Calculated properties

ωB97M-V//r2SCAN+rVV10 gives a full inhibitor layer of hexanethiol (bound by HexSH + OH* → C6H13S* + H2O) on a-Al2O3 with an OH site density of 7.2 sites/nm² (surface cell area 1.11 nm², 4.5 molecules nm⁻²) (remark: r2SCAN+rVV10 missed its lab check on layers' densities and losses; one patch of a glass that a learned potential made; the slab has a lower form) a total reaction energy of the layer divided by its number of molecules of -0.15 eV and a reaction energy for returning the most weakly bound molecule to the layer of -0.28 eV. rev-vdW-DF2//r2SCAN+rVV10 gives a full inhibitor layer of diethyl disulfide (bound by Et2S2 → 2 C2H5S*) on bare (0001) face of ruthenium (surface cell area 1.57 nm², 2.5 molecules nm⁻²) (remark: r2SCAN+rVV10 missed its lab check on layers' densities and losses) a total reaction energy of the layer divided by its number of molecules of -4.46 eV and a reaction energy for returning the most weakly bound molecule to the layer of -3.98 eV.